Calculated properties

When Cd₄GaSbTe₄ (R3m) is calculated with r²SCAN+D3, the ΔE_f is -0.43 eV per atom.
We ran r²SCAN on CsMn2Au4Zn2 (C2/m) and found that its density ρ is 9.68 g/cm³, its atomisation energy per atom is 2.90 eV per atom and its electronic density of states at the Fermi level N(E_F) is 0.31 per eV per atom.
When K3LiBe2F8 (P-3m1) is calculated with DD-r²SCANH, the DD-r2SCANH minimum direct gap minus fundamental gap is 0.15 eV.
We ran HSE on Ag₂O₄V (P1̄) and found that its theoretical smallest direct gap is 1.15 eV.
When S₄SnTi₃V₂ (P6̄m2) is calculated with GGA-PBE, the max. atomic moment is 0.81 Bohr magnetons, the magnetization is 0.00 T, the modulus of the electron spin polarization P(E_F) is 0.0 % and the E(lowest non-FM order) − E(FM) is -15 meV per magnetic atom.
When AlBFKO₃ (P321) is calculated with r²SCAN, the shear modulus is 26 GPa and the Young's modulus E is 64 GPa.
When BBrEu₂N₂ (Pnnm) is calculated with r²SCAN, the net magnetization is 2.33 μB per atom.
We ran r²SCAN+rVV10 on La₂O₃Te (Cc) and found that its density ρ is 6.48 g/cm³ and its atomisation energy per atom is 6.34 eV per atom.
When AsAuCs₂ (Fm3̄m) is calculated with GGA-PBE, the theoretical E_gap is 0.00 eV.
When GeIKO₆ (P312) is calculated with r²SCAN (remark: the crystal is unstable), the energy cost of O₂ loss is -0.06 eV per molecule.
When Cs7Cu2Cl11 (Pmm2) is calculated with r²SCAN+rVV10, the net magnetization is 0.00 μB per atom.
We ran r²SCAN on AcCu₃Mn₄O₁₂ (Im3̄) and found that its V/N is 9.9 Å³/atom.